Ti2AlN (P63/mmc), (10-10) surface, 10.3 Å film / r²SCAN / electron work function: 3.9 eV